Compound	Space group	Functional	Polycrystalline shear modulus in the Voigt-Reuss-Hill approximation [GPa]	Polycrystalline Young's modulus (Hill) [GPa]	Poisson's ratio νH in the Hill approximation	Longitudinal wave velocity of the polycrystalline aggregate [km/s]	Aggregate shear-wave velocity VS [km/s]	ΘD (elastic) [K]
WPd2Ni2	C2/m	MACE-MPA-0 (machine-learned potential)	79.79	212.7	0.333	5.037	2.522	352.8